At the LDA level, Nb2W2Mo (C2/m) (-2% biaxial strain in the (001) plane) shows a longest Mo bond length in the first coordination shell of 2.821 Å and an out-of-plane strain normal to (001) of 2.530 %.